Relaxed structures from a DFT study of RhSi (P213); B20 structure, in tension along [110]

They can include metastable forms, forms that only their symmetry keeps from distorting, and reference structures, such as a clean host or a free molecule. Many lattices were held, and may come from another functional.

The crystal (RhSi), relaxed in r2SCAN with its tensile strain held at 1% and its other strains free:
{"group": "P2_1", "cell": {"a": 4.699, "b": 4.664, "c": 4.7, "beta": 90.72}, "sites": [["Rh", "2a", 0.0978, 0.8472, 0.3473], ["Rh", "2a", 0.4025, 0.6524, 0.8469], ["Si", "2a", 0.092, 0.3424, 0.1583], ["Si", "2a", 0.4087, 0.158, 0.6576]]}

The crystal (RhSi), relaxed in r2SCAN with its tensile strain held at 2.5% and its other strains free:
{"group": "P2_1", "cell": {"a": 4.725, "b": 4.639, "c": 4.729, "beta": 91.77}, "sites": [["Rh", "2a", 0.0986, 0.8473, 0.8475], ["Rh", "2a", 0.4022, 0.6518, 0.3462], ["Si", "2a", 0.0918, 0.343, 0.6587], ["Si", "2a", 0.4101, 0.1579, 0.1572]]}

The crystal (RhSi), relaxed in r2SCAN with its tensile strain held at 5% and its other strains free:
{"group": "P2_1", "cell": {"a": 4.768, "b": 4.599, "c": 4.781, "beta": 93.47}, "sites": [["Rh", "2a", 0.1, 0.8483, 0.3481], ["Rh", "2a", 0.4019, 0.6504, 0.8449], ["Si", "2a", 0.0909, 0.3442, 0.1586], ["Si", "2a", 0.4131, 0.1572, 0.6571]]}

The crystal (RhSi), relaxed in r2SCAN with its tensile strain held at 7.5% and its other strains free:
{"group": "P2_1", "cell": {"a": 4.809, "b": 4.56, "c": 4.839, "beta": 95.1}, "sites": [["Rh", "2a", 0.1018, 0.85, 0.8491], ["Rh", "2a", 0.4017, 0.6484, 0.3436], ["Si", "2a", 0.0897, 0.3454, 0.6575], ["Si", "2a", 0.4166, 0.1561, 0.1579]]}

The crystal (RhSi), relaxed in r2SCAN with its tensile strain held at 10% and its other strains free:
{"group": "P2_1", "cell": {"a": 4.836, "b": 4.527, "c": 4.907, "beta": 96.77}, "sites": [["Rh", "2a", 0.1026, 0.8512, 0.3497], ["Rh", "2a", 0.4024, 0.6468, 0.8418], ["Si", "2a", 0.0889, 0.3468, 0.1567], ["Si", "2a", 0.4195, 0.1552, 0.6595]]}

The crystal (RhSi), relaxed in r2SCAN with its tensile strain held at 12.5% and its other strains free:
{"group": "P2_1", "cell": {"a": 4.824, "b": 4.502, "c": 5.006, "beta": 98.53}, "sites": [["Rh", "2a", 0.1013, 0.8513, 0.3501], ["Rh", "2a", 0.4081, 0.647, 0.8376], ["Si", "2a", 0.088, 0.3472, 0.1541], ["Si", "2a", 0.4215, 0.1545, 0.6626]]}

The crystal (RhSi), relaxed in r2SCAN with its tensile strain held at 13.75% and its other strains free:
{"group": "P2_1", "cell": {"a": 4.83, "b": 4.507, "c": 5.008, "beta": 99.92}, "sites": [["Rh", "2a", 0.0917, 0.8522, 0.3501], ["Rh", "2a", 0.4259, 0.6475, 0.8256], ["Si", "2a", 0.0748, 0.3476, 0.1532], ["Si", "2a", 0.4304, 0.1527, 0.6585]]}

The crystal (RhSi), relaxed in r2SCAN with its tensile strain held at 13.13% and its other strains free:
{"group": "P2_1", "cell": {"a": 4.844, "b": 4.504, "c": 4.989, "beta": 99.24}, "sites": [["Rh", "2a", 0.0952, 0.8519, 0.8496], ["Rh", "2a", 0.4189, 0.6472, 0.3297], ["Si", "2a", 0.0811, 0.3474, 0.6533], ["Si", "2a", 0.4273, 0.1535, 0.1584]]}

The crystal (RhSi), relaxed in r2SCAN with its tensile strain held at 12.81% and its other strains free:
{"group": "P2_1", "cell": {"a": 4.845, "b": 4.503, "c": 4.983, "beta": 98.93}, "sites": [["Rh", "2a", 0.0963, 0.8515, 0.3492], ["Rh", "2a", 0.416, 0.6475, 0.8312], ["Si", "2a", 0.0831, 0.3472, 0.1529], ["Si", "2a", 0.4261, 0.1538, 0.6581]]}

The crystal (RhSi), relaxed in r2SCAN with its tensile strain held at 11.52% and its other strains free:
{"group": "P2_1", "cell": {"a": 4.799, "b": 4.501, "c": 5.026, "beta": 97.43}, "sites": [["Rh", "2a", 0.1104, 0.8516, 0.3518], ["Rh", "2a", 0.3936, 0.646, 0.8489], ["Si", "2a", 0.0939, 0.3463, 0.1562], ["Si", "2a", 0.4124, 0.1561, 0.6676]]}

The crystal (RhSi), relaxed in r2SCAN with its tensile strain held at 10.76% and its other strains free:
{"group": "P2_1", "cell": {"a": 4.83, "b": 4.52, "c": 4.939, "beta": 97.3}, "sites": [["Rh", "2a", 0.1021, 0.8512, 0.8498], ["Rh", "2a", 0.4045, 0.6471, 0.3403], ["Si", "2a", 0.0887, 0.3468, 0.6557], ["Si", "2a", 0.42, 0.1549, 0.1605]]}

The crystal (RhSi), relaxed in r2SCAN with its tensile strain held at 11.14% and its other strains free:
{"group": "P2_1", "cell": {"a": 4.837, "b": 4.516, "c": 4.943, "beta": 97.6}, "sites": [["Rh", "2a", 0.1009, 0.8512, 0.3495], ["Rh", "2a", 0.4068, 0.6473, 0.8383], ["Si", "2a", 0.088, 0.3468, 0.1552], ["Si", "2a", 0.4213, 0.1548, 0.6596]]}

The crystal (RhSi), relaxed in PBEsol with its tensile strain held at 1% and its other strains free:
{"group": "P2_1", "cell": {"a": 4.691, "b": 4.656, "c": 4.692, "beta": 90.72}, "sites": [["Rh", "2a", 0.098, 0.8473, 0.3475], ["Rh", "2a", 0.4024, 0.6523, 0.847], ["Si", "2a", 0.0921, 0.3425, 0.1581], ["Si", "2a", 0.4085, 0.1579, 0.6576]]}

The crystal (RhSi), relaxed in PBEsol with its tensile strain held at 2.5% and its other strains free:
{"group": "P2_1", "cell": {"a": 4.716, "b": 4.631, "c": 4.721, "beta": 91.78}, "sites": [["Rh", "2a", 0.0987, 0.8474, 0.3478], ["Rh", "2a", 0.4021, 0.6517, 0.8462], ["Si", "2a", 0.0918, 0.343, 0.1583], ["Si", "2a", 0.4096, 0.1578, 0.6573]]}

The crystal (RhSi), relaxed in PBEsol with its tensile strain held at 5% and its other strains free:
{"group": "P2_1", "cell": {"a": 4.756, "b": 4.591, "c": 4.774, "beta": 93.49}, "sites": [["Rh", "2a", 0.1001, 0.8482, 0.3485], ["Rh", "2a", 0.4019, 0.6504, 0.8449], ["Si", "2a", 0.0909, 0.3441, 0.1579], ["Si", "2a", 0.412, 0.1573, 0.6575]]}

The crystal (RhSi), relaxed in PBEsol with its tensile strain held at 7.5% and its other strains free:
{"group": "P2_1", "cell": {"a": 4.791, "b": 4.554, "c": 4.836, "beta": 95.15}, "sites": [["Rh", "2a", 0.1016, 0.8497, 0.8496], ["Rh", "2a", 0.4019, 0.6487, 0.3436], ["Si", "2a", 0.0897, 0.3453, 0.6569], ["Si", "2a", 0.4149, 0.1564, 0.1586]]}

The crystal (RhSi), relaxed in PBEsol with its tensile strain held at 10% and its other strains free:
{"group": "P2_1", "cell": {"a": 4.804, "b": 4.523, "c": 4.913, "beta": 96.87}, "sites": [["Rh", "2a", 0.102, 0.8502, 0.8503], ["Rh", "2a", 0.4032, 0.6476, 0.3418], ["Si", "2a", 0.0891, 0.3462, 0.6559], ["Si", "2a", 0.4168, 0.1559, 0.1607]]}

The crystal (RhSi), relaxed in PBEsol with its tensile strain held at 12.5% and its other strains free:
{"group": "P2_1", "cell": {"a": 4.793, "b": 4.497, "c": 5.013, "beta": 98.61}, "sites": [["Rh", "2a", 0.1013, 0.8507, 0.8511], ["Rh", "2a", 0.4079, 0.6474, 0.3384], ["Si", "2a", 0.0876, 0.3467, 0.6534], ["Si", "2a", 0.4187, 0.1552, 0.1636]]}

The crystal (RhSi), relaxed in PBEsol with its tensile strain held at 13.75% and its other strains free:
{"group": "P2_1", "cell": {"a": 4.77, "b": 4.517, "c": 5.013, "beta": 100.43}, "sites": [["Rh", "2a", 0.0889, 0.8519, 0.352], ["Rh", "2a", 0.4318, 0.6475, 0.8247], ["Si", "2a", 0.0668, 0.3479, 0.1538], ["Si", "2a", 0.4305, 0.1526, 0.661]]}

The crystal (RhSi), relaxed in PBEsol with its tensile strain held at 13.13% and its other strains free:
{"group": "P2_1", "cell": {"a": 4.795, "b": 4.506, "c": 4.997, "beta": 99.57}, "sites": [["Rh", "2a", 0.093, 0.8516, 0.3513], ["Rh", "2a", 0.4224, 0.6473, 0.8288], ["Si", "2a", 0.0765, 0.3477, 0.1529], ["Si", "2a", 0.4265, 0.1535, 0.6603]]}

The crystal (RhSi), relaxed in PBEsol with its tensile strain held at 12.81% and its other strains free:
{"group": "P2_1", "cell": {"a": 4.804, "b": 4.506, "c": 4.985, "beta": 99.22}, "sites": [["Rh", "2a", 0.0944, 0.8514, 0.3508], ["Rh", "2a", 0.4195, 0.6474, 0.8303], ["Si", "2a", 0.0793, 0.3473, 0.1532], ["Si", "2a", 0.4251, 0.1538, 0.6601]]}

The crystal (RhSi), relaxed in PBEsol with its tensile strain held at 11.25% and its other strains free:
{"group": "P2_1", "cell": {"a": 4.807, "b": 4.511, "c": 4.951, "beta": 97.8}, "sites": [["Rh", "2a", 0.1003, 0.8505, 0.3504], ["Rh", "2a", 0.4078, 0.6477, 0.8382], ["Si", "2a", 0.0873, 0.3464, 0.1546], ["Si", "2a", 0.4192, 0.1553, 0.6609]]}

The crystal (RhSi), relaxed in RPBE with its tensile strain held at 1% and its other strains free:
{"group": "P2_1", "cell": {"a": 4.757, "b": 4.72, "c": 4.758, "beta": 90.7}, "sites": [["Rh", "2a", 0.0987, 0.8479, 0.348], ["Rh", "2a", 0.4017, 0.6517, 0.8475], ["Si", "2a", 0.0917, 0.3423, 0.1585], ["Si", "2a", 0.4088, 0.1581, 0.658]]}

The crystal (RhSi), relaxed in RPBE with its tensile strain held at 2.5% and its other strains free:
{"group": "P2_1", "cell": {"a": 4.784, "b": 4.692, "c": 4.788, "beta": 91.73}, "sites": [["Rh", "2a", 0.0998, 0.8482, 0.3481], ["Rh", "2a", 0.4013, 0.651, 0.8469], ["Si", "2a", 0.0915, 0.343, 0.1588], ["Si", "2a", 0.41, 0.1579, 0.6578]]}

The crystal (RhSi), relaxed in RPBE with its tensile strain held at 5% and its other strains free:
{"group": "P2_1", "cell": {"a": 4.827, "b": 4.65, "c": 4.843, "beta": 93.39}, "sites": [["Rh", "2a", 0.1018, 0.8493, 0.8487], ["Rh", "2a", 0.4005, 0.6494, 0.3459], ["Si", "2a", 0.0905, 0.3442, 0.6586], ["Si", "2a", 0.4125, 0.1571, 0.1583]]}

The crystal (RhSi), relaxed in RPBE with its tensile strain held at 7.5% and its other strains free:
{"group": "P2_1", "cell": {"a": 4.863, "b": 4.611, "c": 4.909, "beta": 95.0}, "sites": [["Rh", "2a", 0.1045, 0.851, 0.3497], ["Rh", "2a", 0.3988, 0.6473, 0.8458], ["Si", "2a", 0.09, 0.3455, 0.1581], ["Si", "2a", 0.4147, 0.1562, 0.6601]]}

The crystal (RhSi), relaxed in RPBE with its tensile strain held at 10% and its other strains free:
{"group": "P2_1", "cell": {"a": 4.955, "b": 4.589, "c": 5.07, "beta": 94.68}, "sites": [["Rh", "2a", 0.1363, 0.87, 0.8797], ["Rh", "2a", 0.3508, 0.6205, 0.3877], ["Si", "2a", 0.0898, 0.3477, 0.6821], ["Si", "2a", 0.4101, 0.1617, 0.1765]]}

The crystal (RhSi), relaxed in RPBE with its tensile strain held at 6.25% and its other strains free:
{"group": "P2_1", "cell": {"a": 4.844, "b": 4.629, "c": 4.877, "beta": 94.2}, "sites": [["Rh", "2a", 0.1033, 0.8501, 0.3493], ["Rh", "2a", 0.3995, 0.6484, 0.846], ["Si", "2a", 0.0904, 0.3449, 0.1584], ["Si", "2a", 0.4134, 0.1567, 0.6592]]}

The crystal (RhSi), relaxed in RPBE with its tensile strain held at 8.75% and its other strains free:
{"group": "P2_1", "cell": {"a": 4.855, "b": 4.589, "c": 4.977, "beta": 95.69}, "sites": [["Rh", "2a", 0.1084, 0.8517, 0.3513], ["Rh", "2a", 0.3948, 0.6462, 0.8488], ["Si", "2a", 0.0916, 0.3459, 0.1582], ["Si", "2a", 0.4128, 0.1562, 0.6639]]}

The crystal (RhSi), relaxed in RPBE with its tensile strain held at 9.38% and its other strains free:
{"group": "P2_1", "cell": {"a": 4.928, "b": 4.596, "c": 5.063, "beta": 94.4}, "sites": [["Rh", "2a", 0.1355, 0.8694, 0.3782], ["Rh", "2a", 0.3538, 0.6224, 0.8851], ["Si", "2a", 0.091, 0.347, 0.1805], ["Si", "2a", 0.4096, 0.1612, 0.6763]]}

The crystal (RhSi), relaxed in RPBE with its tensile strain held at 9.06% and its other strains free:
{"group": "P2_1", "cell": {"a": 4.918, "b": 4.6, "c": 5.057, "beta": 94.23}, "sites": [["Rh", "2a", 0.1352, 0.8693, 0.3779], ["Rh", "2a", 0.355, 0.6229, 0.8843], ["Si", "2a", 0.0914, 0.3467, 0.18], ["Si", "2a", 0.4096, 0.1611, 0.6761]]}

The crystal (RhSi), relaxed in RPBE with its tensile strain held at 8.75% and its other strains free:
{"group": "P2_1", "cell": {"a": 4.906, "b": 4.6, "c": 5.053, "beta": 94.07}, "sites": [["Rh", "2a", 0.1343, 0.8687, 0.3764], ["Rh", "2a", 0.3568, 0.6242, 0.8825], ["Si", "2a", 0.0914, 0.3471, 0.1791], ["Si", "2a", 0.4086, 0.16, 0.6765]]}

The crystal (RhSi), relaxed in RPBE with its tensile strain held at 8.12% and its other strains free:
{"group": "P2_1", "cell": {"a": 4.867, "b": 4.602, "c": 4.931, "beta": 95.39}, "sites": [["Rh", "2a", 0.1054, 0.8513, 0.8501], ["Rh", "2a", 0.3978, 0.6468, 0.3463], ["Si", "2a", 0.0903, 0.3459, 0.6581], ["Si", "2a", 0.4147, 0.1561, 0.161]]}

The crystal (RhSi), relaxed in RPBE with its tensile strain held at 8.43% and its other strains free:
{"group": "P2_1", "cell": {"a": 4.87, "b": 4.595, "c": 4.942, "beta": 95.57}, "sites": [["Rh", "2a", 0.106, 0.8516, 0.3505], ["Rh", "2a", 0.3977, 0.6465, 0.8463], ["Si", "2a", 0.0901, 0.346, 0.1578], ["Si", "2a", 0.4149, 0.1559, 0.6614]]}
